| crystal | space group | method | V/N [A^3/atom] |
|---|---|---|---|
| monoclinic Cr<sub>3</sub>Se<sub>4</sub> | - | MACE-MPA-0 (machine-learned potential) | 20.2 |
| disilicon carbide | P3m1 | MACE-MPA-0 (machine-learned potential) | 12.8 |